Computed values

DFT-r2SCAN run on Y5Pd2Al4 [#55] finished: worst-axis ρ0λ = 61.6 ×10⁻¹⁶ Ω m²
r²SCAN shifted to the HSE06 gap run on Ac2ReO5 [#87] finished: refractive index at 589 nm (E ⊥ c) = 2.31, refractive index along the c axis at 589 nm = 2.47
DFT-r2SCAN run on AlP3 [#166] finished: unscreened plasma frequency = 1.08 eV, RMS Fermi velocity = 4.75 ×10⁵ m/s, ρλ = 204 ×10⁻¹⁶ Ω m², lowest free-carrier plasma energy = 1.07 eV, ωp,max = 1.09 eV, ρ × λ (best axis) = 203 ×10⁻¹⁶ Ω m²
DFT-HSE06 run on PaICl6 [#2] finished: calculated Eg = 2.82 eV
DFT-r2SCAN run on CaCu2Zn [P63/mmc] finished: unscreened plasma frequency = 6.51 eV, RMS Fermi velocity = 8.57 ×10⁵ m/s, ρλ = 10.6 ×10⁻¹⁶ Ω m², lowest free-carrier plasma energy = 4.32 eV, ωp,max = 7.36 eV, ρ × λ (best axis) = 8.60 ×10⁻¹⁶ Ω m²
r²SCAN+rVV10 run on C26H30Cu2N4O10 [#2] finished: highest spin moment in any atom-centred sphere = 0.67 μ_B
DFT-HSE06 run on Na2GeBr4 [#55] finished: calculated minimum direct energy gap = 3.70 eV, calculated fundamental gap including spin–orbit effects = 3.40 eV
DFT-HSE06 run on LiMn2I6 [#162] finished: calculated Eg = 0.00 eV